Within DD-RSH-CAM, Ru on Al's site in alpha-AlF3 (R-3c) is found to have a distance from the Ru atom to its nearest neighbour, F (charge +2) of 1.81 Å, a displacement of the Ru atom from the lattice site (charge +2) of 0.00 Å, a distance from the Ru atom to its nearest neighbour, F (charge +1) of 1.83 Å, a displacement of the Ru atom from the lattice site (charge +1) of 0.01 Å, a distance from the Ru atom to its nearest neighbour, F (charge 0) of 1.94 Å and a displacement of the Ru atom from the lattice site (charge 0) of 0.00 Å.
The point defect Ru_Mg in sellaite (magnesium fluoride) was studied in DFT-HSE06 (remark: this charge state isn't settled), where its distance from the Ru atom to its nearest neighbour, F (charge +2) equals 1.88 Å, its displacement of the Ru atom from the lattice site (charge +2) equals 0.00 Å, its distance from the Ru atom to its nearest neighbour, F (charge +1) equals 1.97 Å, its displacement of the Ru atom from the lattice site (charge +1) equals 0.00 Å, its distance from the Ru atom to its nearest neighbour, F (charge 0) equals 2.06 Å and its displacement of the Ru atom from the lattice site (charge 0) equals 0.01 Å.